Simulation summary

amorphous In-Ga-Zn-O (In:Ga:Zn = 1:1:2), O atom (bonded to 1 In and 3 Zn; 3.11 Å from the defect) at interstitial H (charge -1; as H on metal; nearest metals Zn at 1.6 Å, Zn at 1.9 Å, Ga at 2.5 Å, Zn at 2.6 Å and Ga at 3.0 Å) | HSE06 on r2SCAN geometries (remark: such values missed their lab check; a learned potential made the glass; usually not the lowest form at this charge) | ¹⁷O quadrupolar coupling constant C_Q 3.40 MHz
amorphous GaZnO_x (Ga/Zn = 1/1), O atom (bonded to 1 Ga and 2 Zn; 2.75 Å from the defect) at an O vacancy (charge 0; the missing O was bonded to 2 Ga and 1 Zn; nearest metals Ga at 1.2 Å, Ga at 1.7 Å, Zn at 2.7 Å, Ga at 3.1 Å and Zn at 3.3 Å) | LAK on r2SCAN geometries (remark: such values missed their lab check; a learned potential made the glass; the sign means little, as η is near 1) | ¹⁷O quadrupolar coupling constant C_Q -3.28 MHz
amorphous InGaZnO4, O atom (bonded to 2 Ga and 1 Zn; to 1 In, 1 Ga and 1 Zn without the defect; 2.12 Å from the defect) at an O vacancy holding one H (charge -1; as H on metal; the missing O was bonded to 1 In, 2 Ga and 1 Zn; nearest metals Zn at 1.9 Å, Ga at 1.9 Å, In at 2.5 Å, Ga at 2.9 Å and Ga at 3.1 Å) | LAK on r2SCAN geometries (remark: such values missed their lab check; a learned potential made the glass; it may ionize in a larger cell; metals trap two of the electrons, and in HSE06 such forms are almost never as stable as charge +1; includes a lasting rearrangement of the glass) | ¹⁷O quadrupolar coupling constant C_Q 4.47 MHz
amorphous GaZnO_x (Ga/Zn = 1/5), O atom (bonded to 4 Zn; 2.80 Å from the defect) at interstitial H (charge +1; as a hydroxyl; nearest metals Zn at 2.4 Å, Zn at 2.5 Å, Zn at 2.6 Å, Zn at 2.8 Å and Zn at 2.8 Å) | HSE06 on r2SCAN geometries (remark: such values missed their lab check; a learned potential made the glass) | ¹⁷O quadrupolar coupling constant C_Q 2.05 MHz
amorphous InGaO_x (In/Ga = 3/1), O atom (neighbours Ga at 1.88 Å (which has 3 O), In at 2.20 Å (6 O), In at 2.20 Å (5 O), In at 2.26 Å (6 O); 3.41 Å from the defect) at an O vacancy holding one H (charge -1; as H on metal; the missing O was bonded to 3 In and 1 Ga; nearest metals Ga at 1.7 Å, In at 1.9 Å, In at 2.4 Å, In at 2.5 Å and In at 3.6 Å) | LAK on r2SCAN geometries (remark: such values missed their lab check; a learned potential made the glass; it may ionize in a larger cell; metals trap two of the electrons, and in HSE06 such forms are almost never as stable as charge +1) | ¹⁷O quadrupolar coupling constant C_Q -1.60 MHz | EFG asymmetry parameter η 0.71
amorphous In-Ga-Zn-O (In:Ga:Zn = 1:4:1), O atom (bonded to 2 In and 2 Ga at 1.87 to 2.44 Å), quenched, defect-free, sample ID 6 | r2SCAN with semicore states (remark: such values missed their lab check; a learned potential made the glass) | ¹⁷O quadrupolar coupling constant C_Q 3.03 MHz
amorphous In-Ga oxide (In:Ga = 1:2), O atom (bonded to 1 In and 3 Ga; 3.88 Å from the defect) at an O vacancy (charge +2; the missing O was bonded to 3 In and 1 Ga; nearest metals Ga at 2.3 Å, In at 2.3 Å, In at 2.4 Å, In at 2.7 Å and Ga at 2.9 Å) | LAK on r2SCAN geometries (remark: such values missed their lab check; a learned potential made the glass) | ¹⁷O quadrupolar coupling constant C_Q 3.39 MHz
amorphous In-Ga oxide (In:Ga = 1:5), O atom (bonded to 1 In and 2 Ga at 1.79 to 2.10 Å), defect-free, quenched sample 6 | LAK on r2SCAN geometries (remark: such values missed their lab check; a learned potential made the glass) | ¹⁷O quadrupolar coupling constant C_Q 4.38 MHz
amorphous In-Ga-Zn-O (In:Ga:Zn = 4:1:1), O atom (bonded to 3 In and 1 Ga; 3.12 Å from the defect) at an O vacancy with one H 2.6 Å away (charge -1; as H on metal; the missing O was bonded to 3 In and 1 Zn; the metals nearest to the vacant site are Ga at 1.7 Å, In at 1.7 Å, In at 2.5 Å, In at 2.9 Å and Zn at 3.2 Å) | HSE06 on r2SCAN geometries (remark: such values missed their lab check; a learned potential made the glass; metals trap two of the electrons, and in HSE06 such forms are almost never as stable as charge +1; the sign means little, as η is near 1) | ¹⁷O quadrupolar coupling constant C_Q 2.68 MHz
amorphous GaZnO_x (Ga/Zn = 5/1), O atom (bonded to 3 Ga; 3.29 Å from the defect) at an O vacancy with one H 3.9 Å away (charge -1; as H on metal; the missing O was bonded to 2 Ga and 2 Zn; the metals nearest to the vacant site are Ga at 1.4 Å, Ga at 1.7 Å, Ga at 2.1 Å, Ga at 3.0 Å and Ga at 3.6 Å) | DFT (r2SCAN) (remark: such values missed their lab check; a learned potential made the glass; metals trap two of the electrons) | ¹⁷O quadrupolar coupling constant C_Q 5.35 MHz | EFG asymmetry parameter η 0.36
amorphous InGaO_x (In/Ga = 1/1), O atom (bonded to 2 In and 1 Ga; 2.86 Å from the defect) at an O vacancy holding one H (charge +1; as H on metal; the missing O was bonded to 2 In and 2 Ga; nearest metals Ga at 2.1 Å, In at 2.2 Å, Ga at 2.4 Å, In at 2.9 Å and In at 3.4 Å) | DFT (r2SCAN) (remark: such values missed their lab check; a learned potential made the glass; the structure isn't a minimum in HSE06; the sign means little, as η is near 1) | ¹⁷O quadrupolar coupling constant C_Q 5.32 MHz | EFG asymmetry parameter η 0.91
amorphous In-Ga-Zn-O (In:Ga:Zn = 1:3:6), O atom (bonded to 1 Ga and 2 Zn at 1.81 to 1.97 Å) (the lower in coupling of 2 such), quenched, defect-free, sample ID 8 | r2SCAN with semicore states (remark: such values missed their lab check; a learned potential made the glass; the sign means little, as η is near 1) | ¹⁷O quadrupolar coupling constant C_Q -4.45 MHz
amorphous In-Ga-Zn-O (In:Ga:Zn = 1:3:2), O atom (bonded to 1 In, 2 Ga and 1 Zn at 1.85 to 2.42 Å), quenched, defect-free, sample ID 8 | r2SCAN with semicore states (remark: such values missed their lab check; a learned potential made the glass) | ¹⁷O quadrupolar coupling constant C_Q 2.97 MHz
amorphous GaZnO_x (Ga/Zn = 1/2), O atom (bonded to 1 Ga and 2 Zn; 2.82 Å from the defect) at an O vacancy (charge 0; the missing O was bonded to 1 Ga and 3 Zn; nearest metals Zn at 1.5 Å, Ga at 1.7 Å, Zn at 2.2 Å, Zn at 2.2 Å and Zn at 3.3 Å) | LAK on r2SCAN geometries (remark: such values missed their lab check; a learned potential made the glass) | ¹⁷O quadrupolar coupling constant C_Q 4.66 MHz
amorphous In-Ga-Zn-O (In:Ga:Zn = 2:1:3), O atom (bonded to 3 In and 1 Ga; 2.84 Å from the defect) at an O vacancy holding two H (charge 0; as two H on metals; the missing O was bonded to 1 Ga and 3 Zn; nearest metals Zn at 1.9 Å, Zn at 2.0 Å, Zn at 2.5 Å, Ga at 3.2 Å and Zn at 3.3 Å) | DFT (r2SCAN) (remark: such values missed their lab check; a learned potential made the glass; the sign means little, as η is near 1) | ¹⁷O quadrupolar coupling constant C_Q -3.19 MHz | EFG asymmetry parameter η 0.98
amorphous InGaO_x (In/Ga = 2/1), O atom (bonded to 4 In at 2.17 to 2.24 Å), quenched, defect-free, sample ID 3 | LAK on r2SCAN geometries (remark: such values missed their lab check; a learned potential made the glass) | ¹⁷O quadrupolar coupling constant C_Q -2.81 MHz